Computed values

Within MACE-MPA-0 (machine-learned potential), trigonal MgCu₂Zn₃O₆ in No. 157 is found to have an elastic stiffness constant C44 of 22.68 GPa, a Poisson's ratio (Voigt–Reuss–Hill average) of 0.403, a polycrystalline P-wave velocity of 5.580 km s⁻¹, a speed of sound (shear waves, polycrystal) of 2.245 km s⁻¹ and a θD from the mean sound velocity of 328.8 K.
tetragonal AlSc₄N₅ in No. 87 was studied in PET-MAD-S 1.6 (machine-learned potential), where its elastic stiffness constant C44 equals 179.5 GPa, its Poisson's ratio (Voigt–Reuss–Hill average) equals 0.185, its polycrystalline P-wave velocity equals 10.01 km s⁻¹, its speed of sound (shear waves, polycrystal) equals 6.223 km s⁻¹ and its θD from the mean sound velocity equals 926.0 K.